Q: What does HSEsol give for the point defect Si(Al) (site 2 of 5) in tetragonal La₂AuAl₇ (P4mm) (1/28 substitution)?
A: The electronic density of states near the Fermi level (within about 0.4 eV) is 0.332 states/eV per atom.

Task: estimate the r²SCAN+D3(BJ) result for the point defect Br(S) (site 1 of 4) in trigonal TiMo₃S₄Se₄ (P3m1) (1/16 substitution).
Answer: electronic density of states near the Fermi level (within about 0.4 eV) 0.246 states/eV per atom

Q: What does r2SCAN meta-GGA give for the point defect Zn(Co) (site 4 of 5) in hexagonal RhCo₄ (P6̄m2) (4.17% Zn doping)?
A: The electronic density of states near the Fermi level (within about 0.4 eV) is 0.782 states/eV per atom, the spin polarization near E_F is -54.52 %, the total magnetic moment per cell is 45.68 μ_B and the max. atomic spin moment m_s is 2.105 μ_B.

Task: estimate the MS-B86bl result for the point defect Sc(Mo) in WC-type molybdenum mononitride (P6̄m2) (25% Sc doping).
Answer: electronic density of states near the Fermi level (within about 0.4 eV) 0.273 states/eV per atom

Q: What does r2SCAN meta-GGA give for Ga substituting for Zn in AgZn4In (F-43m) (1 in 16) (remark: doubtful)?
A: The electronic density of states near the Fermi level (within about 0.4 eV) is 0.282 states/eV per atom.

Task: estimate the HSE06 hybrid DFT result for the point defect Au(Ag) (13-fold site) in rhombohedral BaMg₂Ag₄Zn (R3̄m) (1/16 substitution).
Answer: electronic density of states near the Fermi level (within about 0.4 eV) 0.366 states/eV per atom

Task: estimate the HSE06 hybrid DFT result for a neutral In vacancy in La3InO3 (C2/m) (28-atom cell) (remark: doubtful).
Answer: electronic density of states near the Fermi level (within about 0.4 eV) 0.161 states/eV per atom

Task: estimate the r²SCAN+SOC result for the point defect As(Sb) (next to 2 Mo, 3 Sb and 1 V) in monoclinic VMoSb₄ (Cm) (1/24 substitution).
Answer: electronic density of states near the Fermi level (within about 0.4 eV) 0.476 states/eV per atom

Q: What does r2SCAN meta-GGA give for the neutral point defect V(Ni) in tetragonal Fe₂Pd₉Ni (P4/mmm) (calculated in a cell of 48 atoms)?
A: The electronic density of states near the Fermi level (within about 0.4 eV) is 0.791 states/eV per atom, the spin polarization near E_F is -42.71 % and the max. atomic spin moment m_s is 3.559 μ_B.

Q: What does WC give for tetragonal V₈Pd (I4/mmm)?
A: The electronic density of states near the Fermi level (within about 0.4 eV) is 1.147 states/eV per atom.

Q: What does GGA-PBEsol give for triclinic ordered Sc₃SiTe₁.₅Se₀.₅ (P1̄)?
A: The electronic density of states near the Fermi level (within about 0.4 eV) is 0.367 states/eV per atom.

Q: What does r2SCAN meta-GGA give for the point defect Ti(Ru) in B2 ruthenium aluminide (1/16 substitution)?
A: The electronic density of states near the Fermi level (within about 0.4 eV) is 0.623 states/eV per atom.

Q: What does HSE06 hybrid DFT give for the point defect Ti(Hf) in tetragonal Hf₄Mn (I4/m) (1/20 substitution)?
A: The electronic density of states near the Fermi level (within about 0.4 eV) is 0.673 states/eV per atom.

Task: estimate the r2SCAN meta-GGA result for trigonal Co₇Ni₂ (P3̄1m).
Answer: electronic density of states near the Fermi level (within about 0.4 eV) 0.928 states/eV per atom, spin polarization near E_F -68.11 % and max. atomic spin moment m_s 2.018 μ_B

Task: estimate the HSEsol result for the point defect Ga(B) in rhombohedral Pt₃B₂ (R3̄c) (1/16 substitution).
Answer: electronic density of states near the Fermi level (within about 0.4 eV) 0.116 states/eV per atom

Q: What does HSE06+D3(BJ) give for the point defect As(S) (site 1 of 4) in monoclinic W₃SnS₄Se₄ (Pm) (1/8 substitution)?
A: The electronic density of states near the Fermi level (within about 0.4 eV) is 0.252 states/eV per atom.